Computed values

| formula | space group | case | theory | remark | result |
|---|---|---|---|---|---|
| SrCaHf2N4 | P4mm | - | vdW-DF2 | - | frequency of the lowest Γ-point optical mode (negative values denote imaginary frequencies) -73.77 cm⁻¹ |
| LuF₃ | #221 | initial space group R-3c | DFT (r2SCAN) | - | mean atomic volume 19.4 Å3/atom |
| GaAlP2 | P21/m | - | DFT-PBEsol | without LO-TO splitting | highest phonon wavenumber at q = 0 (without LO–TO splitting) 457 cm⁻¹ |
| HfTi2Zn | P4/mmm | - | hybrid DFT (HSE06) | - | mean atomic volume 17.8 Å3/atom |